a free-standing (001) film of 16 cation layers cut from rutile (P42/mnm) TiO2 (bare) was studied in one-shot HSE06 on r2SCAN+rVV10 orbitals and geometries (remark: not checked against measurements; the k-mesh can miss a band edge), where its VBM depth below the mean vacuum level of the two faces equals 6.79 eV. gaseous Si(O)MeCl⁺ (doublet, cation of: chloro(methyl)oxosilicon) was studied in ωB97X-D3(BJ), where its CH3 spin population (Hirshfeld) equals 0.02 and its Hirshfeld spin on Cl equals 0.03.